| Formula | Symmetry | Case | Method | Remark | Result | expt. |
|---|---|---|---|---|---|---|
| orthorhombic calcium hafnium oxide | Pnma | - | HSE06 | - | magnetization M 0.00 μB/atom | - |
| Ag₂CuNbTe₄ | P4̄2m | - | r2SCAN+rVV10 | - | theoretical density 6.19 g/cm³; E_hull (compound itself excluded from the hull) -1 meV atom⁻¹; cohesive energy (E_coh) 3.69 eV/atom | - |
| Na4P4O12·4H2O | P-1 | - | r2SCAN+rVV10 | - | theoretical density 2.24 g/cm³; E_hull (compound itself excluded from the hull) 37 meV atom⁻¹; cohesive energy (E_coh) 4.51 eV/atom | NaH2PO4 (P21/c): density = 2.36 g/cm³ |
| Ti₂CuIn | I4/mmm | element: Ti | r2SCAN, with a core hole | - | average Ti 2p3/2 core-electron binding energy (CEBE) in the core-hole approach 453.58 eV; site-to-site spread in Ti 2p3/2 binding energy (max − min) 0.33 eV | - |
| CaSiTeO₆ | P312 | (21̄1̄2)-oriented surface | r2SCAN | - | γ_surf 1.19 J/m^2 | - |
| C₄N₄S₃ | P2₁/m | - | r2SCAN+rVV10 | - | magnetization M 0.00 μB/atom | - |
| K₃SiTe₃ | C2/m | (010)-oriented surface | r2SCAN | - | valence band maximum below the vacuum level 3.35 eV | - |
| KNaZn₃O₄ | Cm | - | r2SCAN | - | magnetization M 0.00 μB/atom | - |
| SrP | P6̄2m | - | the RPA on a reaction (on r2SCAN's orbitals) | - | RPA-calculated energy liberated on incorporation of O₂ 8.60 eV per molecule | - |
| Cr₅B₂P | I4/mcm | - | r2SCAN | the magnetic order is undecided | maximum local magnetic moment 1.29 μB; μ_0M_s 0.59 T; magnitude of the spin polarization at the Fermi level 13 % | - |
| cubic hafnium vanadate | Pa3̄ | - | r2SCAN+U | - | theoretical minimum direct band gap 3.11 eV | - |
| Mn₃CoGe₄ | R3 | - | r2SCAN | - | heat of formation -0.04 eV/atom | - |
| MnFeSi₂ | P2₁ | - | r2SCAN | - | atomic volume 11.3 A^3/atom | - |
| KTl2ScF6 | Fm-3m | - | r2SCAN | - | theoretical density 5.53 g/cm³; E_hull (compound itself excluded from the hull) 21 meV atom⁻¹; cohesive energy (E_coh) 4.52 eV/atom | - |
| bismuth antimonide | R3m | - | HSE06 | without spin-orbit coupling | theoretical electronic band gap 0.06 eV | - |
| PrMn₄Al₈ | I4/mmm | - | r2SCAN | 4f moments left out | magnetization M 0.00 μB/atom | - |
| CuAlTeS | I2₁2₁2₁ | - | r2SCAN | - | elastic shear modulus 30.6 GPa; elastic modulus (E) 79.8 GPa | - |
| chalcopyrite silver indium disulfide | - | (110)-oriented surface | r2SCAN+rVV10 | - | valence band maximum below the vacuum level 6.10 eV | - |
| elemental tantalum | Im3̄m | - | r2SCAN | - | excess of occupied over unoccupied states in the immediate vicinity of EF 20.7 %; lesser of the two DOS values on either side of the Fermi level 1.07 per eV per atom | - |
| ZnInSbSe | R3m | - | G0W0@HSE06 | - | min. Eg^dir (G0W0, HSE06 start) 0.35 eV; difference between the lowest direct and fundamental band gaps (E_dir − Eg) from G₀W₀ on top of HSE06 0.00 eV | - |
| Ti₅CuSb₃ | P6₃/mcm | (0001)-oriented surface | r2SCAN | - | work function φ 3.45 eV | - |
| Sr4V4O11 | Pm | - | r2SCAN+U | - | theoretical density 5.13 g/cm³; E_hull (compound itself excluded from the hull) 31 meV atom⁻¹ | - |
| CuIn₃P₂Te₂ | P4̄m2 | - | r2SCAN+rVV10 | - | atomic volume 27.6 A^3/atom | - |
| Ca₅Ga₆O₁₄ | Cmc2₁ | - | r2SCAN | - | magnetization M 0.00 μB/atom | - |
| A15 Nb₃Ir | - | - | r2SCAN | - | bulk modulus 234 GPa | - |
| V5Te8 | C2/m | - | r2SCAN+DMFT at 600 K with a fixed double counting, paramagnetic | - | PM-state E_gap (DMFT) 0.0 eV; instantaneous local moment from dynamical mean-field theory 2.677 μB; long-lived local magnetic moment (DMFT) 2.31 μB | - |
| Eu2Pd3AuGa4 | P-4m2 | - | r2SCAN | - | atomic volume 19.8 A^3/atom | - |
| KTlSiSe₃ | C2/m | (111̄)-oriented surface | r2SCAN | - | γ_surf 0.12 J/m^2 | - |
| TmGaS₃ | Ama2 | - | r2SCAN+rVV10 | - | heat of formation -1.58 eV/atom | - |
| Cr₃Ir₇ | Amm2 | - | r2SCAN | - | magnetization M 0.00 μB/atom | - |
| Cd2SbAs2Cl | C2/c | - | a photovoltaic cell's simulation (drift-diffusion, with HSE06's gap and AMSET on r2SCAN's bands) | - | photovoltaic efficiency η in sunlight 10.74 %; fill factor (FF) under sunlight 82 %; Jsc/Pin under sunlight 124 mA/W; open-circuit photovoltage under sunlight 1.05 V | - |
| BaCaGe | Pnma | - | r2SCAN | - | bulk modulus 32 GPa | - |